Computed values

* gas-phase ligand exchange Pt(acac)2 + Al(CH3)2Cl → Pt(acac)Cl + Al(acac)(CH3)2, acac: acetylacetonate: transition-state theory with Eckart tunneling on ωB97M-V//ωB97X-D3(BJ) (remark: not checked against measurements; overstated, as the saddle lies below the reactants; the pair may be trapped as a complex) log10(k∞/k_coll) at 100 °C -4.1, log10(k∞/k_coll) at 200 °C -4.5, log10(k∞/k_coll) at 300 °C -4.8, log10(k∞/k_coll) at 400 °C -4.9
* a-SiO2 surface, OH coverage 4.1 nm⁻², reaction O-H* + O-V(NMe2)3* → (O)2V(NMe2)2* + HNMe2 (later ligand exchange; following O-H* + V(NMe2)4 → O-V(NMe2)3* + HNMe2; the grafted V is bonded to one O of the surface), surface cell area 1.45 nm²: r2SCAN+rVV10 (remark: one patch of a glass that a learned potential made) zero-point correction to the activation barrier -0.09 eV, ΔE_ZPE of the reaction, with the products at infinite separation -0.01 eV
* MoS2, Mo knock-on, 2H stacking, PKA with 6 bonded S, 150-atom cell, 0 K, lattice from r2SCAN+rVV10, launched along [-1 0.52 0.48 0.11] (36° from a bonded neighbour), path 0.9 Å from the Mo atom 3.0 Å in front: r2SCAN molecular dynamics maximum PKA displacement at a recoil energy of 6.91 eV 0.83 angstrom, maximum PKA displacement at a recoil energy of 11.9 eV 1.22 angstrom, maximum PKA displacement at a recoil energy of 17.2 eV 1.75 angstrom, maximum PKA displacement at a recoil energy of 20.6 eV 1.91 angstrom, maximum PKA displacement at a recoil energy of 24.8 eV 2.07 angstrom, maximum PKA displacement at a recoil energy of 29.7 eV 2.56 angstrom
* GaAs, substitutional platinum impurity at the gallium site, charge -2, spin 1/2, about Cs symmetry, nucleus: Ga with 4 As at 2.44 to 2.48 Å, 4.02 Å from the atom with the most spin, mean of 2 alike: DFT-HSE06 (remark: the isotropic part lacks core polarization) Fermi contact term for ⁶⁹Ga 40.7 MHz, anisotropic part (A∥ − a_iso)/2 of the ⁶⁹Ga hyperfine interaction 3.39 MHz
* hydrogen-passivated Ge(100)-2×1 surface with one hydrogen atom on each dimer atom, etch step (*Ge)2(*GeH)GeCl + HCl(g) → (*Ge)2GeCl2 + *GeH2 (HCl breaking the Ge-Ge dimer bond), 1.28 nm² supercell: rev-vdW-DF2//r2SCAN+rVV10 (remark: not checked against measurements) ΔE_ads prior to reaction (< 0 when bound) -0.28 eV, energy of the product state with respect to the non-interacting reactants -0.08 eV, reaction energy at the most favourable site found (product relative to separated reactants) -0.42 eV
* aqueous conversion of [Sc(H2PO4)2(H2O)4]⁺ (octahedral, singlet, ligand bound by 2 phosphoryl O, protonated at phosphoryl O ×4) to [Sc(H2PO4)2(H2O)4]⁺ (pentagonal bipyramidal, singlet, ligand bound by 3 phosphoryl O, protonated at phosphoryl O ×4), ligand, in any protonation state: phosphate: ωB97M-V/SMD//B3LYP-D4 with no outer waters (remark: not checked against measurements) standard Gibbs energy change at 25 °C 7.5 kJ mol⁻¹
* a-InGaO (In:Ga = 1:2), O atom (neighbours Ga at 1.88 Å (which has 4 O), Ga at 1.90 Å (4 O), Ga at 1.91 Å (4 O); 2.08 Å from the defect) at an O vacancy (charge +2; the missing O was bonded to 3 Ga; nearest metals Ga at 2.0 Å, Ga at 2.1 Å, Ga at 2.2 Å, In at 3.2 Å and Ga at 3.7 Å): r2SCAN with half a core hole (remark: such values missed their lab check; a learned potential made the glass; includes a lasting rearrangement of the glass) shift in the O K-edge absorption threshold with respect to the same atom without the defect 0.39 eV, O K-edge XANES centroid shift (same atom, with defect minus without) 0.06 eV
* Al3Nb [I4/mmm], vacancy-mediated antimony diffusion, substituting for Al, as a complex with a vacant Al site: DFT-r2SCAN (remark: this method missed its lab check) diffusion activation energy at constant vacancy concentration 0.40 eV
* first transition state in the aqueous cleavage of the Ti-N bond of TiF3-NHTi(OH)3 (a cluster model of the oxidised surface of a nitride of Ti) by HF with H3O⁺, 3 further explicit waters, etchant at 1 mol/L, its parts already together, a path on which the metal first binds the new group; at this point: Ti-F forms: ωB97M-V/SMD//B3LYP-D4 Ti-N Wiberg bond order (bond to the leaving group) 0.46, net atomic charge of the titanium centre from intrinsic atomic orbitals 1.62 e, IAO atomic charge on the departing N atom -0.92 e, Wiberg bond index of the forming Ti–F bond 0.05
* the reaction Si2Cl6* → SiCl2SiCl3* + Cl* on Si-terminated IrSi(011) (axes b < a < c) precovered with 2.5 CH2CHCH2 per nm², 1.57 nm² cell: rev-vdW-DF2 (remark: this method missed its lab check on clean surfaces' barriers; the barrier may be too high, as the path starts above the reactants' lowest state) Ea from the adsorbed reactant 1.15 eV, apparent activation barrier, referenced to the gas-phase reactant 0.63 eV, ΔΔE_TS (covered − clean, each vs. gas phase) 0.51 eV
* AlSb [F-43m], Al knock-on, 144-atom simulation box at 0 K, one trajectory at recoil energy 20.6 eV, 4 bonded Sb neighbours, knock-on along [-1 0.15 0.55] at 46° to the direction towards one of them, Sb atom 5.0 Å forward along the recoil axis and 1.2 Å off it: r2SCAN molecular dynamics E_pot(t = 36.29 fs) − E_pot(perfect crystal) 14.46 eV, E_pot(t = 54.05 fs) − E_pot(perfect crystal) 7.17 eV, E_pot(t = 82.38 fs) − E_pot(perfect crystal) 11.59 eV, E_pot(t = 122.63 fs) − E_pot(perfect crystal) 12.55 eV, E_pot(t = 182.13 fs) − E_pot(perfect crystal) 15.32 eV, E_pot(t = 274.01 fs) − E_pot(perfect crystal) 14.75 eV
* V_O with added H near the a-ZrO2/a-SiO2 interface, at a depth of 1.2 Å in amorphous ZrO2 from interface 1: DFT-HSE06 (remark: one site in one model; shallow levels aren't counted; the passivant doesn't stay bonded at the defect; includes a wider rearrangement of the stack; its depth differs with its charge) thermodynamically stable charge state with EF at the valence band maximum of amorphous ZrO2 3 e, defect charge state with the Fermi level at the conduction band edge of amorphous ZrO2 1 e